r2SCAN meta-GGA gives a Ga atom (bonded to 5 O; 2.79 Å from the defect) at interstitial H (charge -1; as H on metal; nearest metals In at 1.9 Å, In at 1.9 Å, Ga at 2.8 Å, Ga at 2.8 Å and Zn at 3.2 Å) in amorphous-phase InGaZnO₄ (remark: such values missed their lab check; a learned potential made the glass; usually not the lowest form at this charge; includes a lasting rearrangement of the glass) a quadrupole coupling C_Q of ⁷¹Ga of 11.6 MHz and a field-gradient asymmetry η of 0.39.